Simulation summary

According to DFT-r2SCAN, cubic PbPt24Ni6Ho in Pm-3m, no. 221 has a density of 18.59 g/cm³ and a states at Fermi level of 0.886 per eV per atom.
According to r2SCAN+rVV10, SnS in Ama2 has a density of 5.13 g/cm³ and a cohesive energy of 3.77 eV/atom. Experiment gives SnS (Pnma) a density of 5.08 g/cm³ (288 to 298 K) and a cohesive energy of 682 kJ/mol (heats of formation).
According to r2SCANh, Zn$_{8}$Ta$_{7}$O$_{24}$(HCO$_{3}$) in Pm has a density of 6.39 g/cm³ and an energy above competing phases of 154 meV/atom.
According to r2SCAN+rVV10, TlBaCaY(C$_{2}$O$_{4}$)$_{4}$·8H$_{2}$O in I$\bar{4}$ has a density of 2.76 g/cm³ and an energy above competing phases of 38 meV/atom.
At the r2SCAN+U+rVV10 level, LuCuO$_{3}$ in Pnma shows a density of 8.88 g/cm³ and an energy above competing phases of 70 meV/atom.
According to DFT-r2SCAN, La$_{2}$Co in I4/mcm (spin-unpolarized) has a density of 7.12 g/cm³, a cohesive energy of 4.07 eV/atom and a states at Fermi level of 1.051 per eV per atom.
At the DFT-r2SCAN level, InAs3O9 in P-1 shows a density of 3.65 g/cm³, an energy above competing phases of 18 meV/atom and a cohesive energy of 4.18 eV/atom.
According to DFT-r2SCAN, BaIr$_{2}$O$_{6}$ in P$\bar{3}$1m has a density of 7.55 g/cm³, an energy above competing phases of 21 meV/atom, a cohesive energy of 5.11 eV/atom and a states at Fermi level of 0.10 per eV per atom.
At the DFT-r2SCAN level, Cr$_{4}$AlB$_{5}$ in Cmcm shows a density of 5.55 g/cm³, an energy above competing phases of 9 meV/atom, a cohesive energy of 5.23 eV/atom and a states at Fermi level of 0.34 per eV per atom.
At the DFT-r2SCAN level, Ti$_{20}$PtCu$_{16}$P$_{24}$Te$_{8}$ in P$\bar{3}$m1 shows a density of 5.66 g/cm³, an energy above competing phases of 68 meV/atom, a cohesive energy of 4.55 eV/atom and a states at Fermi level of 0.32 per eV per atom.
At the DFT-r2SCAN level, CoRhGa2 in Fm-3m (no spin) shows a density of 9.91 g/cm³, a cohesive energy of 4.34 eV/atom and a states at Fermi level of 0.413 per eV per atom.
At the DFT-r2SCAN level, Sc$_{3}$Ni$_{7}$B$_{2}$ in R$\bar{3}$m shows a density of 6.59 g/cm³, an energy above competing phases of 7 meV/atom, a cohesive energy of 5.30 eV/atom and a states at Fermi level of 0.60 per eV per atom.